* h-BN [P63/mmc], Zn on B's site: r²SCAN+rVV10 (remark: this charge state isn't settled) Zn–N nearest-neighbour bond length for charge +1 1.91 angstrom, displacement of Zn from the lattice site in charge state +1 1.26 angstrom